{"compound": "ordered AgAlSe1.5S0.5", "space_group": "C2, #5", "method": "WC", "conduction-band effective mass [m₀]": 0.15}
{"compound": "ordered In0.5Al0.5S0.75Se0.25", "system": "two-dimensional crystal", "method": "PBEsol+D3", "conduction-band effective mass [m₀]": 0.71}
{"compound": "Cd3Zn3Te2S2Se2", "space_group": "Cm, #8", "method": "DFT (r2SCAN)", "conduction-band effective mass [m₀]": 0.12}
{"compound": "ZrTeS4", "space_group": "P2/m, #10", "system": "two-dimensional crystal, 4 layers", "method": "EV93", "remark": "doubtful", "conduction-band effective mass [m₀]": 0.56}
{"compound": "Al2B3P4As", "space_group": "R3m", "method": "DFT (LDA)", "conduction-band effective mass [m₀]": 0.37}
{"compound": "Cs3Rb2AuBi2", "space_group": "R-3m, #166", "method": "optB88-vdW", "conduction-band effective mass [m₀]": 0.14}
{"compound": "Mo5S3Se7", "space_group": "Cm", "system": "sheet, 1 layer", "method": "rVV10", "conduction-band effective mass [m₀]": 0.55}
{"compound": "InTaO3", "space_group": "C2/m, #12", "method": "HISS", "conduction-band effective mass [m₀]": 0.60}
{"compound": "Cu2CdSiS2Te2", "space_group": "Fmm2", "method": "DFT-PBEsol", "conduction-band effective mass [m₀]": 0.14}
{"compound": "Mg4NiO5", "space_group": "C2/m, #12", "method": "DFT (r2SCAN)", "remark": "doubtful", "conduction-band effective mass [m₀]": 3.12}
{"compound": "Li2InGaS4", "space_group": "I-4", "method": "hybrid DFT (HSE06)", "conduction-band effective mass [m₀]": 0.33}
{"compound": "AuCuSeS3", "space_group": "P21/m, #11", "method": "HSE03+SOC", "conduction-band effective mass [m₀]": 0.71}